{"formula": "YMnAl", "case": "(100) film, about 10 Å thick (on the ordered crystal's own axes), with Pb for the outermost Al", "xc": "DFT (PBE)", "density of states within about 0.2 eV of the Fermi level [states/eV per atom]": 0.945, "spin polarisation near the Fermi level [%]": -20.93, "largest spin moment on one atom [μB]": 2.729}
{"formula": "orthorhombic ordered Hf0.75Zr0.25O2", "sg": "Pmm2, orthorhombic", "case": "neutral Cu interstitial, periodic cell with 24 atoms", "xc": "PBEsol+U", "remark": "doubtful: the moment doesn't fit the electron count, so bands are partly filled on this k-mesh", "net spin moment of the cell [μB]": 0.618, "largest spin moment on one atom [μB]": 0.180}
{"formula": "gallium oxide", "case": "(100) slab, ≈12-Å-thick layer", "xc": "DFT (PBE)", "calculated band gap [eV]": 2.30}
{"formula": "tetragonal NbAg2LiS4", "sg": "P-42m, tetragonal", "xc": "DFT (PBEsol)", "static dielectric constant": 5.0}